{"compound": "Ge4Se3S", "space_group": "P-1", "method": "r²SCAN's bands fitted to HSE06's (with spin-orbit coupling)", "band-gap energy of the bands employed, from HSE06 with spin-orbit coupling (SOC) [eV]": 1.43}
{"compound": "Al2GeTe", "space_group": "I-42d", "method": "r²SCAN's bands fitted to HSE06's (with spin-orbit coupling)", "band-gap energy of the bands employed, from HSE06 with spin-orbit coupling (SOC) [eV]": 1.40}
{"compound": "AlTe", "space_group": "P63/mmc", "method": "r²SCAN's bands fitted to HSE06's (with spin-orbit coupling)", "band-gap energy of the bands employed, from HSE06 with spin-orbit coupling (SOC) [eV]": 1.84}
{"compound": "Nb2Te9", "space_group": "P-1", "system": "temperature: 300, bands: hse06, carriers: holes, doping: 19", "method": "r²SCAN's bands fitted to HSE06's (with spin-orbit coupling)", "band-gap energy of the bands employed, from HSE06 with spin-orbit coupling (SOC) [eV]": 0.91}
{"compound": "ZnInAsTe", "space_group": "R3m, No. 160", "method": "r²SCAN's bands fitted to HSE06's (with spin-orbit coupling)", "band-gap energy of the bands employed, from HSE06 with spin-orbit coupling (SOC) [eV]": 0.71}
{"compound": "AgZn₂InTe₄ (silver zinc indium telluride)", "space_group": "I4̄2m, No. 121", "method": "r²SCAN's bands fitted to HSE06's (with spin-orbit coupling)", "band-gap energy of the bands employed, from HSE06 with spin-orbit coupling (SOC) [eV]": 1.22}
{"compound": "Cu₂CdSiSe₄", "space_group": "Pmn2₁, No. 31", "method": "r²SCAN's bands fitted to HSE06's (with spin-orbit coupling)", "band-gap energy of the bands employed, from HSE06 with spin-orbit coupling (SOC) [eV]": 1.53}
{"compound": "Cu3NbTe2Se2", "space_group": "Cmm2", "method": "r²SCAN's bands fitted to HSE06's (with spin-orbit coupling)", "band-gap energy of the bands employed, from HSE06 with spin-orbit coupling (SOC) [eV]": 1.65}
{"compound": "ordered Mg₀.₅Cd₀.₅Te₀.₅Se₀.₅", "space_group": "R3m, No. 160", "method": "r²SCAN's bands fitted to HSE06's (with spin-orbit coupling)", "band-gap energy of the bands employed, from HSE06 with spin-orbit coupling (SOC) [eV]": 1.62}
{"compound": "IrTe₆I₃", "space_group": "R3̄c, No. 167", "system": "temperature: 600, bands: hse06, carriers: holes, doping: 19", "method": "r²SCAN's bands fitted to HSE06's (with spin-orbit coupling)", "band-gap energy of the bands employed, from HSE06 with spin-orbit coupling (SOC) [eV]": 1.05}
{"compound": "Tl₂MgSnTe₄ (thallium magnesium tin telluride)", "space_group": "I4̄2m, No. 121", "method": "r²SCAN's bands fitted to HSE06's (with spin-orbit coupling)", "band-gap energy of the bands employed, from HSE06 with spin-orbit coupling (SOC) [eV]": 0.79}
{"compound": "Cu₂CdCl₄ (copper cadmium chloride)", "space_group": "I4̄2m, No. 121", "system": "temperature: 900, bands: hse06, carriers: electrons, doping: 19", "method": "r²SCAN's bands fitted to HSE06's (with spin-orbit coupling)", "band-gap energy of the bands employed, from HSE06 with spin-orbit coupling (SOC) [eV]": 2.49}
{"compound": "AgZn2AlTe4", "space_group": "I-42m", "method": "r²SCAN's bands fitted to HSE06's (with spin-orbit coupling)", "band-gap energy of the bands employed, from HSE06 with spin-orbit coupling (SOC) [eV]": 1.78}
{"compound": "Al₂Se₃ (aluminum selenide)", "space_group": "Cc, No. 9", "method": "r²SCAN's bands fitted to HSE06's (with spin-orbit coupling)", "band-gap energy of the bands employed, from HSE06 with spin-orbit coupling (SOC) [eV]": 2.89}
{"compound": "ZrSnO₄ (zirconium tin oxide)", "space_group": "Cmmm, No. 65", "method": "r²SCAN's bands fitted to HSE06's (with spin-orbit coupling)", "band-gap energy of the bands employed, from HSE06 with spin-orbit coupling (SOC) [eV]": 3.90}
{"compound": "BaCaSn", "space_group": "Pnma", "method": "r²SCAN's bands fitted to HSE06's (with spin-orbit coupling)", "band-gap energy of the bands employed, from HSE06 with spin-orbit coupling (SOC) [eV]": 0.58}
{"compound": "ordered Cd₀.₈Zn₀.₂Se", "space_group": "R3m, No. 160", "method": "r²SCAN's bands fitted to HSE06's (with spin-orbit coupling)", "band-gap energy of the bands employed, from HSE06 with spin-orbit coupling (SOC) [eV]": 1.50}
{"compound": "ordered Cd₀.₅Zn₀.₅GeP₂", "space_group": "I4̄, No. 82", "method": "r²SCAN's bands fitted to HSE06's (with spin-orbit coupling)", "band-gap energy of the bands employed, from HSE06 with spin-orbit coupling (SOC) [eV]": 1.83}
{"compound": "CuBe₂GaTe₄ (copper beryllium gallium telluride)", "space_group": "I4̄, No. 82", "system": "temperature: 300, bands: hse06, carriers: holes, doping: 19", "method": "r²SCAN's bands fitted to HSE06's (with spin-orbit coupling)", "band-gap energy of the bands employed, from HSE06 with spin-orbit coupling (SOC) [eV]": 1.36}
{"compound": "RaNb₈O₁₄ (radium niobium oxide)", "space_group": "Pbam, No. 55", "method": "r²SCAN's bands fitted to HSE06's (with spin-orbit coupling)", "band-gap energy of the bands employed, from HSE06 with spin-orbit coupling (SOC) [eV]": 0.86}
{"compound": "Ga2AlN3", "space_group": "Imm2", "method": "r²SCAN's bands fitted to HSE06's (with spin-orbit coupling)", "band-gap energy of the bands employed, from HSE06 with spin-orbit coupling (SOC) [eV]": 3.77}
{"compound": "La₆WO₁₂ (lanthanum tungsten oxide)", "space_group": "R3̄, No. 148", "method": "r²SCAN's bands fitted to HSE06's (with spin-orbit coupling)", "band-gap energy of the bands employed, from HSE06 with spin-orbit coupling (SOC) [eV]": 4.63}
{"compound": "Nb₂Pd₃Se₈ (niobium palladium selenide)", "space_group": "Pbam, No. 55", "method": "r²SCAN's bands fitted to HSE06's (with spin-orbit coupling)", "band-gap energy of the bands employed, from HSE06 with spin-orbit coupling (SOC) [eV]": 0.88}
{"compound": "Cu2ZnSiSe2S2", "space_group": "Pc", "system": "temperature: 600, bands: hse06, carriers: electrons, doping: 19", "method": "r²SCAN's bands fitted to HSE06's (with spin-orbit coupling)", "band-gap energy of the bands employed, from HSE06 with spin-orbit coupling (SOC) [eV]": 2.56}
{"compound": "MgAl₂Te₄ (magnesium aluminum telluride)", "space_group": "I4̄, No. 82", "method": "r²SCAN's bands fitted to HSE06's (with spin-orbit coupling)", "band-gap energy of the bands employed, from HSE06 with spin-orbit coupling (SOC) [eV]": 2.67}
{"compound": "tetragonal TlInTe2", "space_group": "I4/mcm", "method": "r²SCAN's bands fitted to HSE06's (with spin-orbit coupling)", "band-gap energy of the bands employed, from HSE06 with spin-orbit coupling (SOC) [eV]": 0.84}
{"compound": "ScInO₃ (scandium indium oxide)", "space_group": "P6₃cm, No. 185", "method": "r²SCAN's bands fitted to HSE06's (with spin-orbit coupling)", "band-gap energy of the bands employed, from HSE06 with spin-orbit coupling (SOC) [eV]": 3.47}
{"compound": "MgZn₂Se₃ (magnesium zinc selenide)", "space_group": "Cc, No. 9", "method": "r²SCAN's bands fitted to HSE06's (with spin-orbit coupling)", "band-gap energy of the bands employed, from HSE06 with spin-orbit coupling (SOC) [eV]": 2.60}
{"compound": "MgSiAsP", "space_group": "I2₁2₁2₁, No. 24", "method": "r²SCAN's bands fitted to HSE06's (with spin-orbit coupling)", "band-gap energy of the bands employed, from HSE06 with spin-orbit coupling (SOC) [eV]": 1.86}
{"compound": "CuAuS (copper gold sulfide)", "space_group": "Cmcm, No. 63", "method": "r²SCAN's bands fitted to HSE06's (with spin-orbit coupling)", "band-gap energy of the bands employed, from HSE06 with spin-orbit coupling (SOC) [eV]": 1.68}
{"compound": "tetradymite-type Bi₂Te₂Se", "system": "temperature: 600, bands: hse06, carriers: electrons, doping: 19", "method": "r²SCAN's bands fitted to HSE06's (with spin-orbit coupling)", "band-gap energy of the bands employed, from HSE06 with spin-orbit coupling (SOC) [eV]": 0.27}
{"compound": "Ga₂SbSe₄", "space_group": "P4/nnc, No. 126", "method": "r²SCAN's bands fitted to HSE06's (with spin-orbit coupling)", "band-gap energy of the bands employed, from HSE06 with spin-orbit coupling (SOC) [eV]": 2.30}